Computed values

- Mo3CoB3 in No. 63: r2SCAN meta-GGA magnetization M 0.00 Bohr magnetons per atom
- Cs2WSe4 in No. 62: r2SCAN+rVV10 magnetization M 0.00 Bohr magnetons per atom
- AgHg2InSe4 in No. 8: r2SCAN+rVV10 magnetization M 0.00 Bohr magnetons per atom
- Hf20Si12B in P2/m: r2SCAN meta-GGA magnetization M 0.00 Bohr magnetons per atom
- spinel ZnGa2O4 in Fd-3m: r2SCAN meta-GGA magnetization M 0.00 Bohr magnetons per atom
- BaTeS3 in No. 62: r2SCAN meta-GGA magnetization M 0.00 Bohr magnetons per atom
- NbRuSb half-Heusler: r2SCAN meta-GGA magnetization M 0.00 Bohr magnetons per atom
- SrCeH4 in No. 123: GGA-PBEsol magnetization M 0.00 Bohr magnetons per atom
- Pt3In4 in No. 166: r2SCAN meta-GGA magnetization M 0.00 Bohr magnetons per atom
- Cs2Pd3 in R-3m: r2SCAN meta-GGA magnetization M 0.00 Bohr magnetons per atom
- antifluorite Li2S in Fm-3m: r2SCAN+rVV10 magnetization M 0.00 Bohr magnetons per atom
- Na4Ni5O10 in No. 2: r2SCAN+U (remark: the magnetic order is undecided) magnetization M 0.00 Bohr magnetons per atom
- B2 TiCo: OFR2 magnetization M 0.45 Bohr magnetons per atom
- inverse perovskite Ti3InC: r2SCAN meta-GGA magnetization M 0.00 Bohr magnetons per atom
- (HPOI3)(AsF6) in No. 62: r2SCAN+rVV10 magnetization M 0.00 Bohr magnetons per atom
- rutile MnF2 in P42/mnm: r2SCAN+U magnetization M 0.00 Bohr magnetons per atom
- Pt3Si in No. 62: r2SCAN meta-GGA magnetization M 0.00 Bohr magnetons per atom
- Sr4SeS3 in C2/m: r2SCAN meta-GGA magnetization M 0.00 Bohr magnetons per atom
- GaTiTaO6 in No. 102: r2SCAN meta-GGA magnetization M 0.00 Bohr magnetons per atom
- Zr5Bi in R32: r2SCAN meta-GGA magnetization M 0.00 Bohr magnetons per atom
- Li2MgCl4 in No. 74: r2SCAN+rVV10 magnetization M 0.00 Bohr magnetons per atom
- KLiTe in P4/nmm: r2SCAN meta-GGA magnetization M 0.00 Bohr magnetons per atom
- Bi8S3 in R-3m: r2SCAN+rVV10 magnetization M 0.00 Bohr magnetons per atom
- Mg2Cd3TeS4 in I-4m2: r2SCAN meta-GGA magnetization M 0.00 Bohr magnetons per atom